Simulation summary

Task: estimate the hybrid DFT (HSE06) result for Rh₄Ta₃Hf (Cm) (-0.8% (001) biaxial strain).
Answer: computed energy gap 0.0 eV

Q: What does hybrid DFT (HSE06) give for BiLi₄RbCsSb (Pmm2)?
A: The mean atomic volume is 32 Å^3/atom.

Q: What does mBJ give for Sc₂Ba₂O₅ (P4/mmm)?
A: The computed lowest direct band-gap energy E_dir is 3.520 eV.

Task: estimate the DFT (r2SCAN) result for GaIn₃P₃As (Amm2) (ε_biax = +3% in the (001) plane, all other strains zero).
Answer: lowest ω_opt(Γ) (< 0 if imaginary) 56.96 cm-1

Q: What does DFT (r2SCAN) give for W₂Pd₂TiHf (Imm2) (under uniaxial strain of +2.25% in the [010] direction)?
A: The mean atomic volume is 17 Å^3/atom.

Q: What does hybrid DFT (HSE06) give for PdSr₂ (I4/mcm)?
A: The computed energy gap is 0.0 eV.

Task: estimate the hybrid DFT (HSE06) result for ScInN2 (R-3m).
Answer: computed lowest direct band-gap energy E_dir 3.820 eV

Q: What does DFT (r2SCAN) give for Ag₂ZnZr (I4̄m2)?
A: The mean atomic volume is 17 Å^3/atom.

Q: What does DFT (r2SCAN) give for SrSnO3 (Cmcm)?
A: The computed energy gap is 3.1 eV.
Measurements on SrSnO3 (Pnma) find an optical gap of 3.88 eV (298 K, direct allowed transition, undoped, UV-visible absorption).

Q: What does hybrid DFT (HSE06) give for PtSnS₄ (Imma) (keeping the SnPtSe₄ lattice)?
A: The computed energy gap is 1.8 eV.

Q: What does HSE06+BSE give for rubidium hexafluorotitanate(IV) (Fm3̄m)?
A: The electron–hole binding energy of the lowest direct excitonic state is 4.028 eV, the lowest dipole-allowed exciton energy is 3.755 eV, the 589 nm reflectivity is 4.515 % and the refractive index n (λ = 589 nm) is 1.540.

Task: estimate the DFT (PBEsol) result for ordered In₀.₈Al₀.₂As (I4̄m2).
Answer: Voigt–Reuss–Hill shear modulus 28.41 GPa, aggregate Young's modulus Y (VRH) 73.32 GPa, single-crystal elastic constant C11 102.4 GPa, single-crystal elastic constant C12 27.75 GPa, single-crystal elastic constant C13 45.78 GPa and single-crystal elastic constant C33 81.90 GPa

Q: What does DFT (PBEsol) give for Co₂V (Immm) (keeping the WCo₂ lattice)?
A: The near-Fermi-level density of states (DOS, window half-width ≈ 0.2 eV) is 1.513 states/eV per atom, the average Fermi velocity is 2.308 10⁵ m/s, the spin polarization P close to the Fermi level is -37.18 % and the maximum atom-resolved spin moment is 1.050 Bohr magnetons.

Q: What does hybrid DFT (HSE06) give for strontium scandate (Pnma)?
A: The formation energy from the elements is -3.5 eV atom⁻¹.

Task: estimate the HSE06+D3(BJ) result for Hf₃Se₂ (I4/mmm).
Answer: lowest ω_opt(Γ) (< 0 if imaginary) 82.88 cm-1

Task: estimate the DFT (r2SCAN) result for LiKO (F4̄3m).
Answer: lowest ω_opt(Γ) (< 0 if imaginary) 150.6 cm-1